Computed values

According to r²SCAN-D4//PBE0-D3(BJ), the gas-phase reaction CHCCHCHCCH → CHCCCCCH + H2 (remark: not checked against measurements) has an enthalpy change for the reaction at 298 K of 149.6 kJ mol⁻¹.
According to harmonic transition-state theory on rev-vdW-DF2, breakdown of CCCHCHCC already adsorbed on molybdenum (110) into CCHCHCC* and adsorbed C (remark: this method missed its lab check on barriers) has a log10(k1/s⁻¹), forward step, T = 200 °C of 1.7, a log10(k1/s⁻¹), forward step, T = 300 °C of 3.7, a log10(k1/s⁻¹), forward step, T = 400 °C of 5.1 and a log10 of the reverse rate coefficient in s⁻¹ per surface site at 300 °C, for unit coverages of the reacting species of 2.4.
According to scalar-relativistic r²SCAN, an isolated neutral Mn–Zr atom pair (lowest-energy electronic solution found, vs. two non-interacting atoms) (remark: not checked against measurements) has an interaction energy ΔE_int at 0.6 Å of 923.6 eV, an interaction energy ΔE_int at 0.7 Å of 527.0 eV and an interaction energy ΔE_int at 0.8 Å of 293.2 eV.
At the rev-vdW-DF2 level, COOH* on Ru(0001) with C5H5 preadsorbed at 1.9 nm⁻² (surface cell area 1.59 nm²) (remark: this method missed its lab check on clean surfaces) shows an E_form (ref. H2O(g), CH4(g), H2(g)) of 0.92 eV.
At the LAK + defect scattering theory level, off-center substitutional P at the Ti site in TiSi2 (Cmcm, no. 63) (remark: not checked against measurements) shows an isotropic average of the dilute-limit defect resistivity per at.% of 41.8 μΩ cm per at.%.
At the rev-vdW-DF2 level, a supported Ir_3 cluster on 1L HfS2 (1T polytype) (lowest energy found, reactions with the surface allowed) (remark: the same calculation in r2SCAN+rVV10 missed its lab check; it reacts with the surface, and a lower structure may well be missing) shows an Eb = [n E_adatom/slab − E_cluster/slab − (n − 1) E_slab]/n of 1.19 eV, an energy per atom relative to the bulk metal of 1.27 eV and an Eb/n relative to isolated gas-phase atoms (positive = bound) of 6.44 eV.
At the HSE06 on r²SCAN geometries level, a Zn atom (bonded to 4 O at 1.96 to 2.13 Å) in amorphous In-Zn mixed oxide with a molar In-to-Zn ratio of 1:3 (no defects, quench #4) (remark: such values missed their lab check; a learned potential made the glass) shows a C_Q (e²qQ/h) of ⁶⁷Zn of 23.7 MHz.
According to r2SCAN meta-GGA, F at the Σ3(111)[1-10] coherent twin boundary in fcc Cu (1.51 solute atoms/nm²) (remark: this method missed its lab check; the solute's site lies off the boundary plane) has a segregation energy at the most favorable segregation site, referenced to the lowest-energy bulk Cu site (negative means segregation is favorable) of 0.00 eV.
At the r²SCAN+rVV10 level, wurtzite GaN alloyed with Mg and Hf at 8.33% and 8.33% of the cation sites, respectively (fully relaxed, single Ga40Mg4Hf4N48 SQS) shows a mean Z*⊥(N), perpendicular to c of -2.66 e and a mean Born effective charge of nitrogen parallel to the c axis of -2.83 e.
According to r²SCAN on r²SCAN+rVV10 geometries, a C atom (bonded to N and 2 C; C-N 1.37 Å, C-C 1.41 to 1.45 Å) of intact adsorbed benzotriazole on clean (110)-oriented RuAl surface (areal coverage of 1.00 per square nanometer) has a Bader charge on C in the ground state of 0.35 e, a Bader atomic charge q(C) in the core-hole final state, hole charge counted of -0.87 e and a gain in QTAIM electron population of the adsorbate due to the core hole (exaggerates the charge transfer) of 0.85.
At the HSE06 hybrid DFT level, V_O in amorphous In-Ga-O (In:Ga = 3:1 at. ratio) (avg. over sites) (remark: a learned potential made the glass; probably too shallow; leaves out levels buried in the valence band, so may be too shallow; some of its traps are shallow in r2SCAN, and may ionise in a larger cell) shows an occupied defect Kohn–Sham eigenvalue relative to the CBM, charge 0 of -0.97 eV.
At the LAK level, Hf3Ir5B2 (P4/mbm, no. 127) (DFT-r2SCAN optimised crystal structure) shows a (ρ₀λ)_a, constant mean free path of 403 ×10⁻¹⁶ Ω m², a resistivity–mean free path product for transport along c, constant-λ approximation of 5.57 ×10⁻¹⁶ Ω m² and a ρλ product (constant mean free path, from the direction-averaged conductivity) of 16.3 ×10⁻¹⁶ Ω m².